Computed values

Task: estimate the r2SCAN meta-GGA result for Y₆SnS₅ (space group C2/m, monoclinic).
Answer: volume-normalized absorption cross section of a small nanosphere in water (400–700 nm) 24 μm²/μm³ and volume-normalized absorption cross section of a small nanosphere in water (700–1350 nm) 18 μm²/μm³

Q: What does r2SCAN+U give for Rb₄KPu₃O₁₂ (space group I4/m, tetragonal)?
A: The minimum plutonium–oxygen bond distance d_min is 1.82 Å, the minimum potassium–oxygen bond distance d_min is 2.53 Å and the minimum rubidium–oxygen bond distance d_min is 3.08 Å.

Q: What does r2SCAN+U give for Na₂Mn₂Cl₃F₃ (space group R32, rhombohedral)?
A: The electron effective mass in the ab plane is 0.51 m_e and the electron m* (∥ c) is 0.43 m_e.

Task: estimate the r2SCAN + spin-orbit coupling result for Ir₂MnGa (space group P4/mmm, tetragonal).
Answer: MCA constant 5.10 MJ/m³ and magnetocrystalline energy 1.8 meV per magnetic atom

Task: estimate the r2SCAN meta-GGA result for Sr2MgSn6 (space group P-3m1).
Answer: atomic volume 29 Å³ per atom

Task: estimate the r2SCAN+rVV10 shifted to the HSE06 gap result for C₇H₈OS₂ (space group Pca2₁, orthorhombic).
Answer: index of refraction for a-polarized light (589 nm) 1.89, n_b(589 nm) 1.98 and refractive index along the c axis at 589 nm 2.02

Q: What does r2SCAN meta-GGA give for HoCuGe (space group P63mc)?
A: The electric field gradient (EFG) V_zz at copper nuclei is 4.37 ×10²¹ V/m², the electric field gradient asymmetry η at the copper nucleus is 0.00, the Cu quadrupolar coupling constant C_Q (absolute value) is 23.3 MHz, the highest nuclear quadrupole resonance frequency of copper is 11.6 MHz, the electric field gradient (EFG) V_zz at germanium nuclei is 3.58 ×10²¹ V/m² and the electric field gradient asymmetry η at the germanium nucleus is 0.00.

Q: What does r2SCAN meta-GGA give for Li₄TlBiO₆ (space group C2, monoclinic)?
A: The effective mass of holes at 17° to the ab-plane normal is 1.9 m_e, the m_h* (∥ b) is 2.5 m_e and the valence-band hole effective mass at an angle of 17° to a is 4.9 m_e.